Calculated properties

| Compound | Symmetry | Theory | Result |
|---|---|---|---|
| V₂TiNa₃Te₆ | No. 12 | r2SCAN+rVV10 | unsigned on-site spin magnetic moment (Ti, w/ SOC) 0.25 Bohr magnetons; unsigned on-site spin magnetic moment (V, w/ SOC) 2.32 Bohr magnetons; total m_s (with SOC) 5.11 μB per formula unit |
| NpRb₂F₆ | No. 63 | r2SCAN | unsigned on-site spin magnetic moment (Np, w/ SOC) 2.43 Bohr magnetons |